Simulation summary

Compound & System & Method & Remark & d(Cl–B) [Å] & Vertical distance above the highest heavy atom of the adsorbate-free surface [Å] \\
\hline
β-Si3N4(0001) with 6.0 NH2 and 6.0 NH per nm² & Cl atom (in BClH2N; bonded to B) of the adsorbed product of the step N-BCl2* + NH3 → N-BCl(NH2)* + HCl (earlier: BCl3 binds at N-H and loses Cl as HCl), coverage 0.67 per nm² & r²SCAN+rVV10 & the product may have lower forms & 1.82 & 2.5 \\